Computed values

InN(0001) surface with spectator H adatoms away from the reaction site, reaction In(CH3)3(g) + NH2* → NH(In(CH3)2)* + CH4(g) (exchange with a surface group; the two bonds swap partners) at a surface In atom, three out of four top-layer atoms carry H, as does an In next to the site, 1.30 nm² simulation cell; r2SCAN+rVV10 (remark: not checked against measurements; a lower path may exist; the surface rearranged as it relaxed); activation barrier (from the adsorbed state): 1.11 eV; transition-state energy (relative to the separated reactants): 0.48 eV; reverse barrier (from the adsorbed products): 2.08 eV; overall barrier (largest rise from any state to a later one, desorption included): 1.11 eV